Q: What does r2SCAN+rVV10 give for Lu-doped antipolar orthorhombic Pbca HfO2 with 6.25% Lu on the cation sites and 1.56% charge-compensating O vacancies on the O sites (clamped to the polar phase's (111) plane at 0% biaxial strain, in its own lowest orientation, one quasi-random Hf30Lu2O63 cell) (remark: not checked against measurements)?
A: The shortest edge of the pseudocubic cell is 5.008 Å, the middle edge of the pseudocubic cell is 5.076 Å and the longest edge of the pseudocubic cell is 5.228 Å.

Task: estimate the DFT-LDA result for Pca2₁ Hf0.5Zr0.5O2 with 3.12% Sr on cation sites, compensated by vacancies on 1.56% of O sites (clamped to the polar phase's (111) plane at -1% biaxial strain, in its own lowest orientation, one quasi-random Zr16Hf15SrO63 cell) (remark: not checked against measurements).
Answer: shortest edge of the pseudocubic cell 4.987 Å, middle edge of the pseudocubic cell 5.020 Å and longest edge of the pseudocubic cell 5.184 Å

Task: estimate the DFT-LDA result for P21/c Hf0.75Zr0.25O2 with 6.25% of the cations replaced by Ca, charge-balanced by O vacancies at 3.12% site concentration (stress-free, one quasi-random Hf23Zr7Ca2O62 cell) (remark: not checked against measurements).
Answer: shortest edge of the pseudocubic cell 5.077 Å, middle edge of the pseudocubic cell 5.160 Å and longest edge of the pseudocubic cell 5.242 Å

Q: What does DFT (PBEsol) give for antipolar orthorhombic (Pbca) Hf0.5Zr0.5O2 with Sr on 6.25% of the cation sites and compensating vacancies on 3.12% of the O sites (clamped to the polar phase's (111) plane at -2% biaxial strain, in its own lowest orientation, one quasi-random Hf15Zr15Sr2O62 cell) (remark: not checked against measurements)?
A: The shortest edge of the pseudocubic cell is 4.991 Å, the middle edge of the pseudocubic cell is 5.086 Å and the longest edge of the pseudocubic cell is 5.229 Å.

Task: estimate the DFT-LDA result for antipolar orthorhombic (Pbca) ZrO2 with La on 3.12% of the cation sites and Cl on 1.56% of the anion sites (stress-free, one quasi-random Zr31LaO63Cl cell) (remark: not checked against measurements).
Answer: shortest edge of the pseudocubic cell 5.015 Å, middle edge of the pseudocubic cell 5.061 Å and longest edge of the pseudocubic cell 5.241 Å

Task: estimate the DFT (PBEsol) result for tetragonal (P42/nmc) ZrO2 with Sc on 6.25% of the cation sites and Cl on 3.12% of the anion sites (stress-free, one quasi-random Zr30Sc2O62Cl2 cell) (remark: not checked against measurements; the tetragonal cell is distorted, and is tetragonal only on average).
Answer: shortest edge of the pseudocubic cell 5.102 Å, middle edge of the pseudocubic cell 5.119 Å and longest edge of the pseudocubic cell 5.240 Å

Task: estimate the DFT (r2SCAN) result for antipolar orthorhombic (Pbca) ZrO2 with Y on 12.5% of the cation sites, Ge on 6.25% of the cation sites and compensating vacancies on 3.12% of the O sites (stress-free, one quasi-random Zr26Y4Ge2O62 cell) (remark: not checked against measurements).
Answer: shortest edge of the pseudocubic cell 5.101 Å, middle edge of the pseudocubic cell 5.129 Å and longest edge of the pseudocubic cell 5.260 Å

Task: estimate the DFT (r2SCAN) result for ZrO2 in the tetragonal P42/nmc phase with 12.5% scandium and 6.25% tungsten substitution on the cation sublattice (stress-free, one quasi-random Zr26Sc4W2O64 cell) (remark: not checked against measurements).
Answer: shortest edge of the pseudocubic cell 5.078 Å, middle edge of the pseudocubic cell 5.097 Å and longest edge of the pseudocubic cell 5.231 Å

Task: estimate the r2SCAN+rVV10 result for orthorhombic antipolar Hf0.5Zr0.5O2 (space group No. 61, Pbca) containing lanthanum on 6.25% and tantalum on 6.25% of its cation sites (clamped to the polar phase's (001) plane at -2% biaxial strain, in its own lowest orientation, one quasi-random Hf14Zr14La2Ta2O64 cell) (remark: not checked against measurements).
Answer: shortest edge of the pseudocubic cell 4.977 Å, middle edge of the pseudocubic cell 5.167 Å and longest edge of the pseudocubic cell 5.264 Å

Q: What does DFT-LDA give for Pca2₁ Hf0.5Zr0.5O2 with 6.25% Er on cation sites, compensated by vacancies on 1.56% of O sites (clamped to the polar phase's (001) plane at -2% biaxial strain, in its own lowest orientation, one quasi-random Hf15Zr15Er2O63 cell) (remark: not checked against measurements)?
A: The shortest edge of the pseudocubic cell is 4.911 Å, the middle edge of the pseudocubic cell is 5.102 Å and the longest edge of the pseudocubic cell is 5.230 Å.

Q: What does DFT (PBEsol) give for Pca2₁ Hf0.5Zr0.5O2 with 12.5% Y on cation sites, compensated by vacancies on 3.12% of O sites (clamped to the polar phase's (001) plane at +2% biaxial strain, in its own lowest orientation, one quasi-random Hf14Zr14Y4O62 cell) (remark: not checked against measurements)?
A: The shortest edge of the pseudocubic cell is 5.014 Å, the middle edge of the pseudocubic cell is 5.174 Å and the longest edge of the pseudocubic cell is 5.350 Å.

Task: estimate the r2SCAN+rVV10 result for antipolar orthorhombic (Pbca) ZrO2 with Sr on 3.12% of cation sites, compensating vacancies on 1.56% and uncompensated vacancies on 3.12% of O sites (stress-free, one quasi-random Zr31SrO61 cell) (remark: not checked against measurements).
Answer: shortest edge of the pseudocubic cell 5.033 Å, middle edge of the pseudocubic cell 5.095 Å and longest edge of the pseudocubic cell 5.262 Å

Task: estimate the DFT (PBEsol) result for orthorhombic antipolar HfO2 (space group No. 61, Pbca) containing barium on 3.12% and niobium on 6.25% of its cation sites (stress-free, one quasi-random Hf29Nb2BaO64 cell) (remark: not checked against measurements).
Answer: shortest edge of the pseudocubic cell 5.007 Å, middle edge of the pseudocubic cell 5.066 Å and longest edge of the pseudocubic cell 5.233 Å

Task: estimate the DFT (r2SCAN) result for La-doped antipolar orthorhombic Pbca Hf0.5Zr0.5O2 with 12.5% La on the cation sites and 3.12% charge-compensating O vacancies on the O sites (clamped to the polar phase's (111) plane at +2% biaxial strain, in its own lowest orientation, one quasi-random Hf14Zr14La4O62 cell) (remark: not checked against measurements).
Answer: shortest edge of the pseudocubic cell 5.143 Å, middle edge of the pseudocubic cell 5.214 Å and longest edge of the pseudocubic cell 5.333 Å

Q: What does DFT (PBEsol) give for polar orthorhombic (Pca21) HfO2 with La on 6.25% of the cation sites and compensating vacancies on 1.56% of the O sites (clamped to the polar phase's (001) plane at -2% biaxial strain, in its own lowest orientation, one quasi-random Hf30La2O63 cell) (remark: not checked against measurements)?
A: The shortest edge of the pseudocubic cell is 4.943 Å, the middle edge of the pseudocubic cell is 5.154 Å and the longest edge of the pseudocubic cell is 5.280 Å.

Task: estimate the DFT (r2SCAN) result for La-doped antipolar orthorhombic Pbca ZrO2 with 6.25% La on the cation sites and 1.56% charge-compensating O vacancies on the O sites (clamped to the polar phase's (001) plane at -1% biaxial strain, in its own lowest orientation, one quasi-random Zr30La2O63 cell) (remark: not checked against measurements).
Answer: shortest edge of the pseudocubic cell 5.048 Å, middle edge of the pseudocubic cell 5.165 Å and longest edge of the pseudocubic cell 5.264 Å